Compound & Space group & Method & Remark & Enthalpy of mixing ΔH$_{mix}$ from the I4/m end members NbCu$_{4}$ and TiCu$_{4}$ [meV per atom] \\
\hline
TiNb2Cu12 & I4/m & HSE06 & doubtful: it includes the strain energy of another functional's geometry & 4.826 \\